the gas-phase reaction SnCl4(NH3) → SnCl4 + NH3 | CCSD(T)//PBE0-D3(BJ) (remark: not checked against measurements) | bond dissociation enthalpy at 298 K: 57.2 kJ/mol
the aqueous conversion of [TiO(NH3)(H2O)4]²⁺ (octahedral, singlet) to [TiO(NH3)(H2O)5]²⁺ (pentagonal bipyramidal, singlet), balanced by liquid water | ωB97M-V/SMD//B3LYP-D4 with 12 explicit outer waters and a learned potential's vibrations (remark: not checked against measurements; unsure by about 10 kJ/mol) | standard Gibbs energy change at 25 °C: 34.0 kJ/mol
hydroxylated wurtzite ZnO(101̄0) with 3.0 terminal OH, 3.0 bridging OH and 3.0 H₂O per nm², with AlCl₃ adsorbed, coverage 0.75 × 10¹⁴ cm⁻², molecular state | RPBE-D3//r²SCAN+rVV10 (remark: not checked against measurements; a bond of the surface opens) | adsorption energy (against half a free Al2Cl6 molecule): -1.56 eV
atomic nitrogen on Mo(111), 1.9 nitrogen atoms per square nanometre, energetically most favourable site | rev-vdW-DF2 | height of N above the clean surface's top atoms: 0.36 Å | distance from N to the nearest Mo: 2.05 Å | Bader charge of N: -1.26 e
Zn₂SiO₄ (amorphous), reaction Si-O + H2O → Si-OH + H-O of one molecule with one Si-O bond, at one 1.62 Å bond picked for a low transition state, with the attacked Si bonded to 4 O, and the leaving O to 1 Si and 2 Zn at angles of 95° and 142° to the bond, before the molecule comes | r²SCAN+rVV10 (remark: a learned potential made the glass) | Bader charge of the attacked Si: 3.22 e | Bader charge of the leaving O: -1.48 e
otherwise hydrogen-terminated Si(001) 2x1 surface, reaction GeH3* + H* → GeH2* + H2(g) (elimination from an adsorbed fragment; the group's H leaves with the other site's H, and its Ge atom bonds to that site) at the two atoms of one dimer (Si-GeH3 and Si-H), lateral cell area of 2.36 nm² | HSE06-D3(BJ)//r²SCAN+rVV10 with a CCSD(T) cluster correction (remark: not checked against measurements; a lower path may exist; the saddle may be that of another motion) | activation barrier: 2.96 eV | reverse barrier (from the adsorbed products): 1.63 eV
gaseous Ga(O)Me, name: methyloxogallium | ωB97M-V//ωB97X-D3(BJ) | change in the cation's energy on relaxing from the neutral's geometry: -0.24 eV
hydroxylated monoclinic ZrO₂ (1̄11) surface with a bridging OH density of 4.5 nm⁻², bis(ethylcyclopentadienyl)ruthenium adsorbed, slab cell with a surface area of 1.33 nm² | r²SCAN+rVV10 (remark: not checked against measurements) | molecular adsorption energy (negative if bound): -1.09 eV